formula, space group, case, functional, remark, result
3R-MoS2, R3m, interstitial Al, r2SCAN+rVV10, the spin is unsure; a lower state may be missing, "N_unpaired (q = +3) 0.0; N_unpaired (q = +2) 1; N_unpaired (q = +1) 0.0; on-site magnetic moment of Al in the +2 charge state, integrated over the PAW sphere 0.10 μ_B"
amorphous In-Ga-Zn oxide (In:Ga:Zn = 5:1:3), -, "Zn atom (bonded to 4 O at 1.95 to 2.05 Å), defect-free, quenched sample 1", r2SCAN with semicore states, such values missed their lab check; a learned potential made the glass, zinc-67 quadrupolar coupling C_Q 17.9 MHz